Calculated properties

Q: What does OFR2 give for MgYZn (P-62m)?
A: The density of states within about 0.4 eV of the Fermi level is 0.719 states/eV per atom.

Q: What does MACE-MPA-0 (machine-learned potential) give for V4In2CN (P-3m1) (remark: without LO-TO splitting)?
A: The highest zone-center phonon frequency is 533 cm⁻¹.

Task: estimate the r²SCAN+SOC result for a neutral Cu vacancy (next to 4 Ag and 8 Cu) in IrAgCu6 (P4/mmm) (32-atom cell).
Answer: density of states within about 0.4 eV of the Fermi level 0.571 states/eV per atom

Task: estimate the r²SCAN result for MoNi2Si2 (P4/mbm).
Answer: density of states within about 0.4 eV of the Fermi level 0.211 states/eV per atom